First-principles data

crystal  system  theory  remark  result
InGaZnO4 in a low-density amorphous state at 5.53 g/cm³  metal with the most spin at an O vacancy holding one H (charge 0; with one electron trapped on metals)  HSE06 on r²SCAN geometries  not checked against measurements; a learned potential made the glass; this method's Ga and In couplings were 30 to 70% too small in two measured radicals; the isotropic part lacks core polarization; such forms are almost never the stable ones; some sites may ionize in a larger cell; some sites aren't minima in HSE06  ⟨A_iso(⁶⁹Ga)⟩ over 4 sites where that is Ga 2178 MHz; lowest isotropic ⁶⁹Ga hyperfine coupling constant among 4 sites where that is Ga 1380 MHz; isotropic ⁶⁹Ga hyperfine coupling, highest of 4 sites where that is Ga 3327 MHz; 1σ of the ⁶⁹Ga Fermi-contact hyperfine coupling across 4 sites where that is Ga 920 MHz
amorphous Ga2O3  Ga atom (neighbours O at 1.85, 1.87, 1.88 and 1.88 Å; nearest metal Ga at 2.81 Å; 3.2 Å from the defect) at an O vacancy holding one H (charge 0; as H on metal; the missing O was bonded to 3 Ga; nearest metals Ga at 1.9 Å, Ga at 2.2 Å, Ga at 2.3 Å, Ga at 3.0 Å and Ga at 3.5 Å)  DFT-r2SCAN  not checked against measurements; a learned potential made the glass; this method's Ga and In couplings were 30 to 70% too small in two measured radicals; the isotropic part lacks core polarization; this form is never the stable one in HSE06  isotropic average Tr(A)/3 of the ⁶⁹Ga hyperfine tensor 28.1 MHz; smallest-magnitude principal component of the ⁶⁹Ga HFC tensor 24.8 MHz; ⁶⁹Ga hyperfine coupling A_yy (intermediate-magnitude principal value) 25.4 MHz; gallium-69 principal hyperfine parameter A of largest magnitude 34.1 MHz
a-Ga-Zn-O (cation ratio Ga:Zn = 2:1)  Ga atom (neighbours O at 1.80, 1.88 and 1.99 Å; H at 1.79 Å; nearest metal Zn at 2.70 Å; 1.7 Å from the defect) at an O vacancy holding one H (charge 0; as H on metal; the missing O was bonded to 3 Ga; nearest metals Ga at 1.7 Å, Ga at 2.0 Å, Ga at 2.0 Å, Zn at 3.5 Å and Ga at 3.5 Å)  LAK on r²SCAN geometries  not checked against measurements; a learned potential made the glass; the isotropic part lacks core polarization; this form is never the stable one in HSE06  isotropic average Tr(A)/3 of the ⁶⁹Ga hyperfine tensor 486 MHz; smallest-magnitude principal component of the ⁶⁹Ga HFC tensor 453 MHz; ⁶⁹Ga hyperfine coupling A_yy (intermediate-magnitude principal value) 460 MHz; gallium-69 principal hyperfine parameter A of largest magnitude 544 MHz
a-Ga-Zn-O (cation ratio Ga:Zn = 1:2)  Ga atom (neighbours O at 1.83, 1.84 and 1.90 Å; H at 1.65 Å; nearest metal Ga at 3.04 Å; 1.65 Å from the defect) at an O vacancy holding one H (charge 0; as H on metal; the missing O was bonded to 1 Ga and 3 Zn; nearest metals Zn at 1.7 Å, Zn at 2.0 Å, Zn at 2.1 Å, Ga at 2.2 Å and Zn at 3.3 Å)  DFT-r2SCAN  not checked against measurements; a learned potential made the glass; this method's Ga and In couplings were 30 to 70% too small in two measured radicals; the isotropic part lacks core polarization; this form is never the stable one in HSE06  isotropic average Tr(A)/3 of the ⁶⁹Ga hyperfine tensor 584 MHz; smallest-magnitude principal component of the ⁶⁹Ga HFC tensor 554 MHz; ⁶⁹Ga hyperfine coupling A_yy (intermediate-magnitude principal value) 555 MHz; gallium-69 principal hyperfine parameter A of largest magnitude 644 MHz